First-principles data

H-covered Si(001)-2×1 with rebonded SB steps, reaction H* + H* → H2(g) (recombinative desorption) at two neighbouring rebonded atoms at a step's foot (Ge-H and Ge-H), 4.73 nm² cell | r2SCAN+rVV10 | zero-point correction to the activation barrier: -0.07 eV | ZPE(separated products) − ZPE(initial state): -0.14 eV